DFT results

formula & symmetry & system & theory & remark & result \\
\hline
cubic ZrN (zirconium nitride) & Fm-3m, No. 225 & Co dissolved, Δμ_i ≤ 0 and vacancy E_f ≥ 0 as the only bounds on the rich limits, no limits from other compounds & optB86b-vdW on r2SCAN geometries & not checked against measurements & equilibrium activation energy for diffusion by the interstitial mechanism, relative to its most stable site (Zr-rich limit) 4.43 eV; equilibrium activation energy for diffusion by the interstitial mechanism, relative to its most stable site (N-rich limit) 5.03 eV \\
cubic Al (aluminum) & Fm-3m, No. 225 & (100) equi-biaxial tensile straining with free Poisson relaxation perpendicular to the plane & r2SCAN & - & ΔV/V_0 at 0.8% biaxial strain 0.9 %; ΔV/V_0 at 2% biaxial strain 2.1 %; ΔV/V_0 at 4% biaxial strain 4.2 %; ΔV/V_0 at 6% biaxial strain 6.2 %; ΔV/V_0 at 8% biaxial strain 8.0 %; ΔV/V_0 at 9% biaxial strain 8.4 % \\
wurtzite AlN with 4.17% Lu on the cation sublattice & - & zero stress, one Al46Lu2N48 special quasirandom structure (SQS) & HSE06 & - & c-axis longitudinal speed of sound under open-circuit conditions 10.19 km s⁻¹ \\
gas-phase dissociative ionization e⁻ + SiCl3(acac) → SiCl2(acac) + Cl⁺ + 2 e⁻ & - & acac: acetylacetonato & B2GP-PLYP-D3(BJ)//ωB97X-D3(BJ) & not checked against measurements & thermochemical threshold at 0 K 15.77 eV \\
a-SiCN:H with 39 at.% H (modeled as Si36N22C28H54) & - & reaction Si-N + CH3OH → Si-OCH3 + H-N of one molecule with one Si-N bond, cleavage of one typical 1.77 Å bond between the attacked Si (bonded to 1 N, 3 C) and N (bonded to 3 Si, at 113° and 119° to the cleaved bond) & r2SCAN on r2SCAN+rVV10 geometries & not checked against measurements; the glass is a bond-switching model & reactant complex energy with respect to the isolated molecule and the empty glass -0.07 eV \\
tetragonal (P42/nmc) Hf0.5Zr0.5O2 with N on 6.25% of the anion sites and compensating vacancies on 3.12% of the O sites & - & stress-free, one quasi-random Hf16Zr16O58N4 cell & LDA & not checked against measurements; the cell is held, and may deform if free & one third of the trace of the optical dielectric tensor 5.63 \\
rupture of the silicon–carbon bond of the low-k organosilicate model compound SiF3-CH3 by the F⁻ anion in an aqueous medium & - & 2 added explicit waters, c(etchant) = 1 mol/L, associative path instead of the lowest path located & LC-ωPBE-D3(BJ)/SMD//B3LYP-D4 & this method missed its lab check; rough, as a constrained structure stands in for a saddle & overall free-energy barrier ΔG‡ (25 °C, largest climb from the reactants or any earlier minimum) 129.7 kJ/mol \\
gas-phase reaction Al(CH3CH(CH3)O)(CH3)2 → Al(CH3)3 + CH3CHO & - & - & PBE0-D3(BJ) & the same calculation in ωB97M-V missed its lab check on main-group barriers; the saddle lies below the separated products & enthalpy of activation at 298 K for a single step 155.3 kJ/mol; entropy of activation at 298 K and 1 bar for a single step -11 J/(mol K) \\
non-crystalline In-Zn oxide of metal composition In:Zn = 1:2 & - & O vacancy holding one H (charge 0; as H on metal; the missing O was bonded to 1 In and 3 Zn; nearest metals Zn at 2.0 Å, Zn at 2.2 Å, Zn at 2.3 Å, In at 2.4 Å and Zn at 2.7 Å) & HSE06 on r2SCAN geometries & not checked against measurements; a learned potential made the glass; it may ionize in a larger cell; this form is never the stable one in HSE06 & standard deviation of the full EPR spectrum due to In, Ga and H hyperfine splittings 4.9 mT; standard deviation of the full EPR spectrum due to In, Ga and H hyperfine splittings excluding the largest-contributing nucleus 4.1 mT; spin participation ratio (as a fraction of a cell of about 160 atoms) 0.045 \\
gas-phase dissociation InCp → In + Cp & - & - & B2GP-PLYP-D3(BJ)//ωB97X-D3(BJ) & not checked against measurements & bond dissociation energy at 0 K 3.34 eV \\
non-crystalline In-Ga oxide of metal composition In:Ga = 1:1 & - & O atom (bonded to 1 In and 3 Ga; 2.54 Å from the defect) at an O vacancy holding one H (charge -1; as H on metal; the missing O was bonded to 3 In and 1 Ga; nearest metals Ga at 1.7 Å, In at 1.8 Å, In at 2.5 Å, Ga at 3.6 Å and Ga at 3.7 Å) & HSE06 on r2SCAN geometries & such values missed their lab check; a learned potential made the glass; metals trap two of the electrons, and in HSE06 such forms are almost never as stable as charge +1 & ¹⁷O quadrupole coupling constant (C_Q) -3.53 MHz \\
non-crystalline In-Ga oxide of metal composition In:Ga = 3:1 & - & In atom (bonded to 5 O; 3.85 Å from the defect) at an O vacancy (charge +2; the missing O was bonded to 2 In and 1 Ga; nearest metals In at 2.1 Å, Ga at 2.4 Å, In at 2.8 Å, In at 3.1 Å and In at 3.5 Å) & HSE06 on r2SCAN geometries & such values missed their lab check, which had only other elements; a learned potential made the glass; includes a lasting rearrangement of the glass & ¹¹⁵In nuclear quadrupole coupling constant (C_Q) 244 MHz \\
beta-gallium(III) oxide & - & S-on-O substitution next to a F-on-O substitution, charge +1, on the O site with 3 Ga at 1.84 to 1.94 Å, atom: Ga with 3 O at 1.81 to 1.83 Å and 1 F at 1.95 Å, 1.9 Å from the defect & PBEsol ΔSCF on r2SCAN geometries & such values missed their lab check, which had only other elements & Ga 2p core-level shift relative to the same site in the perfect crystal 0.86 eV; Ga 2p XPS chemical shift vs. the mean of all gallium sites in the defect-free crystal 0.93 eV \\
gas-phase reaction AlH2(dmap) → AlH2(CH3N(CH2)CH3) + CH3CHO & - & dmap: 1-dimethylamino-2-propoxide & transition-state theory on r2SCAN-D4//PBE0-D3(BJ) with Lindemann falloff & the same calculation in ωB97M-V missed its lab check on main-group rates; the saddle lies below the separated products & common logarithm of the gas-phase rate coefficient in s⁻¹ at 300 °C, N2 pressure 100 Pa -7.0 \\
a shorted capacitor of polar (Pca21) Hf0.5Zr0.5O2 (001) between Mo(110) electrodes & - & 8 cation planes thick, ordered alloy, bcc Mo strained to fit the film, abrupt single-domain model, polarization counted from cubic fluorite, polarized from bottom to top, with one O vacancy between cation planes 3 and 4 from the bottom, on a site that is fourfold in the bulk, one per 79 Å², neutral cell & r2SCAN+rVV10 & not checked against measurements & distance of the closest zirconium atom from the vacancy site in the optimised geometry 2.10 Å; distance of the closest oxygen atom from the vacancy site in the optimised geometry 2.44 Å; distance of the closest hafnium atom from the vacancy site in the optimised geometry 2.22 Å \\
dissociation of gaseous GeF2⁺ into GeF and F⁺ & - & - & ωB97M-V//ωB97X-D3(BJ) & not checked against measurements & 0 K dissociation energy 11.53 eV \\